DFT results

We ran DFT-PBEsol on TiZrGe (space group I4/mmm) (on the lattice of TiVGe) and found that its c-axis resistivity–mean free path product is 17.86 10⁻¹⁶ Ω m².
When tetragonal Al3 Mg1 Ru2 (space group No. 123) is calculated with DFT (r2SCAN), the c-axis resistivity–mean free path product is 29.17 10⁻¹⁶ Ω m².
We ran DFT (r2SCAN) on tetragonal Li1 Ni1 P1 (space group No. 129) (using the RhNiP cell parameters) and found that its c-axis resistivity–mean free path product is 11.34 10⁻¹⁶ Ω m².
We ran DFT (r2SCAN) on tetragonal As1 Hf1 Y1 (space group No. 129) and found that its c-axis resistivity–mean free path product is 40.15 10⁻¹⁶ Ω m².
When rhombohedral As1 In2 N1 (space group No. 160) (using the In$_{2}$NP cell parameters) is calculated with DFT (r2SCAN), the c-axis resistivity–mean free path product is 118.9 10⁻¹⁶ Ω m² and the Fermi-surface average of v$_{F}$ is 3.662 10⁵ m/s.
We ran DFT-PBEsol on TiNbAs (space group P4/nmm) and found that its c-axis resistivity–mean free path product is 24.23 10⁻¹⁶ Ω m².
We ran DFT (r2SCAN) on tetragonal Au2 Mg3 Zn1 (space group No. 123) and found that its c-axis resistivity–mean free path product is 11.37 10⁻¹⁶ Ω m².
When rhombohedral C2 La1 Lu1 (space group No. 166) is calculated with DFT (r2SCAN), the c-axis resistivity–mean free path product is 7.298 10⁻¹⁶ Ω m².
We ran DFT (r2SCAN) on tetragonal Hf1 Ru1 Y4 (space group No. 123) and found that its c-axis resistivity–mean free path product is 21.10 10⁻¹⁶ Ω m².
When TiZrC (space group R-3m) is calculated with DFT-PBEsol, the c-axis resistivity–mean free path product is 26.55 10⁻¹⁶ Ω m².
When tetragonal Ru1 Ta2 (space group No. 140) is calculated with DFT-PBEsol, the c-axis resistivity–mean free path product is 11.94 10⁻¹⁶ Ω m².
When trigonal Ag5 Cu1 (space group No. 164) is calculated with DFT-PBEsol, the c-axis resistivity–mean free path product is 8.673 10⁻¹⁶ Ω m².